First-principles data

TiN(111) with NH adsorbed at 100% of the lattice positions that the next N atoms would occupy, surface N atom (bonded to 3 Ti, and to Si of the adsorbate; 0.1 Å above the adsorbate-free surface's top heavy atom) beside the adsorbed product of the step N-H* + SiMe3(NMe2) → N-SiMe3* + HNMe2, coverage 1.08 per nm² by r2SCAN+rVV10 (remark: an idealized termination; the product may have lower forms) → bond distance R(N–Ti) 2.08 angstrom, surface–adsorbate N–Si bond length 1.74 angstrom